DFT results

[r²SCAN+rVV10] bare Ni(111) following sulfur adsorption, 4.8 × 10¹⁴ cm⁻² S added, 0.62 nm² slab cell (remark: from a provisional projection): pre-modification mean ICOHP of the Ni-Ni back bonds that survive, at surface Ni that becomes bonded to 1 added S = -1.09 eV, average back-bond ICOHP to Ni after surface modification (unbroken bonds, surface Ni with 1 added S) = -0.99 eV
[r²SCAN+rVV10] initially clean NiAl(110) after adsorption of 26.0 F atoms per nm², 0.92 nm² slab cell (remark: a rebuilt layer, which a real surface needn't reach; from a provisional projection): avg. ICOHP (Al–Ni back bonds, intact), before modification, surface Al binding 2 added F = -1.35 eV, back-bond strength as mean ICOHP after modification, intact Al–Ni bonds of surface Al bonded to 2 added F = -1.58 eV